GePbSTe in #160 was studied in DFT-PBEsol, where its hole effective mass (harmonic mean over directions) equals 0.120 m_e, its modulus of rigidity (Hill average) equals 24.90 GPa, its Hill Young's modulus E_H equals 62.41 GPa, its second-order elastic constant C11 equals 86.51 GPa and its second-order elastic constant C12 equals 25.56 GPa.
ordered ScGa0.5Al0.5O3 in #187 was studied in DFT-PBEsol, where its computed minimum vertical band gap equals 3.349 eV.